AgBiS2 (R-3m), Ag_Bi defect
functional: r²SCAN with HSE06 band edges
remark: further charges may be stable
(0/-) acceptor level above the valence band: 0.00 eV
(0/-) acceptor level below the conduction band: 1.11 eV
(-/2-) double acceptor level above the valence band: 0.00 eV
(-/2-) double acceptor level below the conduction band: 1.10 eV

Al2AsP (P-4m2), interstitial P
functional: hybrid DFT (HSE06)
(+/0) donor level above the valence band: 1.07 eV
(+/0) donor level below the conduction band: 0.85 eV
(0/-) acceptor level above the valence band: 1.17 eV
(0/-) acceptor level below the conduction band: 0.75 eV

RbHSO4 (Pc), V_H defect, Wyckoff position 2a (0.0, 0.43, 0.3)
functional: r²SCAN with HSE06 band edges
remark: further charges may be stable
(0/-) acceptor level above the valence band: 3.05 eV
(0/-) acceptor level below the conduction band: 4.32 eV

scheelite-type ScVO4 (I41/a), Mg on Sc's site
functional: DD-RSH-CAM
(+/-) transition level above the valence band: 1.59 eV
(+/-) transition level below the conduction band: 3.32 eV

ordered Hf0.75Zr0.25O2 (P-1), N_O defect, atomic position 2i: 0.05, 0.48, 0.62
functional: hybrid DFT (HSE06)
remark: further charges may be stable
(3+/+) transition level above the valence band: 1.37 eV
(3+/+) transition level below the conduction band: 4.14 eV
(+/-) transition level above the valence band: 1.52 eV
(+/-) transition level below the conduction band: 3.99 eV

cubic In2Ge2O7, Sb_Ge defect
functional: DD-RSH-CAM
remark: further charges may be stable
(+/0) donor level above the valence band: 4.15 eV
(+/0) donor level below the conduction band: 0.00 eV

ordered In0.75Al0.25As (P-43m), O_As defect
functional: r²SCAN+rVV10 with HSE06 band edges
remark: further charges may be stable
(+/-) transition level above the valence band: 0.75 eV
(+/-) transition level below the conduction band: 0.28 eV

monoclinic HfO2 (P21/c), C on O's site next to N on O's site
functional: hybrid DFT (HSE06)
remark: a level of C_O–N_O may be missing
(3+/2+) triple donor level above the valence band: 2.87 eV
(3+/2+) triple donor level below the conduction band: 2.82 eV
(2+/+) double donor level above the valence band: 3.20 eV
(2+/+) double donor level below the conduction band: 2.49 eV
(+/3-) transition level above the valence band: 3.69 eV
(+/3-) transition level below the conduction band: 2.00 eV

In2TeSe4 (I4/m), V_Se defect
functional: r²SCAN+rVV10 with HSE06 band edges
remark: further charges may be stable
(2+/0) transition level above the valence band: 0.52 eV
(2+/0) transition level below the conduction band: 1.53 eV
(0/2-) transition level above the valence band: 1.71 eV
(0/2-) transition level below the conduction band: 0.34 eV

Sr6TiO8 (Fm-3m), F_O defect, reduced coordinates (0.2, 0, 0), position 24e
functional: hybrid DFT (HSE06)
remark: further charges may be stable
(+/0) donor level above the valence band: 4.05 eV
(+/0) donor level below the conduction band: 0.70 eV

MgSO4 (Pnma), V_O defect, 8d site (0.12, 0.07, 0.34)
functional: r²SCAN with HSE06 band edges
remark: further charges may be stable
(2+/0) transition level above the valence band: 1.91 eV
(2+/0) transition level below the conduction band: 5.93 eV

RuGa2 (Fddd), Sn_Ga defect
functional: hybrid DFT (HSE06)
(+/0) donor level above the valence band: 0.58 eV
(+/0) donor level below the conduction band: 0.00 eV